Simulation summary

Calculations on the band of the C-C stretch of CH3 bonded to C (mixed with the N-C stretch of CH2 bonded to C and N; 3 modes per cell) at the reacting site after the step Hf(NEtMe)4 → Hf(NEtMe)3* + NEtMe* on siloxane-terminated α-quartz SiO2(0001) (in-plane cell area of 1.4 nm²) with r²SCAN+rVV10 (remark: not checked against measurements; the product may have lower forms) yield an integrated IR absorption intensity per cell, polarised along the surface normal of 80 km/mol.